Simulation summary

compound  symmetry  functional  remark  magnetic moment per atom [μB per atom]
LiCr2F6  P42nm, No. 102  r²SCAN+U  -  0.00
Ag2SrSiS4  I-42m  r²SCAN+rVV10  -  0.00
LuOBr  P4/nmm, No. 129  PBE  -  0.00
FrMo3O8  P-3m1, No. 164  r²SCAN  -  0.00
Ir2Zn2In  I4/mmm, No. 139  r²SCAN  -  0.00
NpPd2Si2  I4/mmm, No. 139  r²SCAN  -  0.00
Tl2Au4Se3  Pmmn  PBE  -  0.00
CsOH  Cmc21, No. 36  r²SCAN  -  0.00
PbFCl-type CaBrF  -  r²SCAN  -  0.00
H2SeO3  P212121, No. 19  r²SCAN+D4  -  0.00
YFe2Co2  I4/mmm, No. 139  PBE  -  1.44
RbSmO2  R-3m  r²SCAN+rVV10  4f moments left out  0.00